Calculated properties

[r2SCANh] cubic CsRbSnI6 (F-43m) (remark: doubtful: it includes the strain energy of another functional's geometry): Cs2SnI6–Rb2SnI6 mixing energy (Fm-3m endmembers as reference) = 0.344 meV per atom
[DFT-PBEsol] rhombohedral BaMo6S8 (R-3), Bi atom occupying a Mo lattice site, 8.33% Bi: N(E) within ~0.4 eV of E_F = 0.395 states/eV per atom
[DFT-PBEsol] (110)-oriented InSb-I surface, 11.5 Å film: electron affinity = 3.98 eV; vs experiment: electron affinity = 4.59 eV (single crystal, (110) face, photoelectric threshold minus gap)
[PBE+D3(BJ)] spinel ZnIn2O4 (Fd-3m): formation energy from the elements = -1.51 eV atom⁻¹